SrAu5Sb2 (Immm) was studied in DFT-r2SCAN, where its formation energy from the elements equals -0.3 eV/atom. Y2Au2GeSi (P-6m2) was studied in DFT-r2SCAN, where its formation energy from the elements equals -0.9 eV/atom.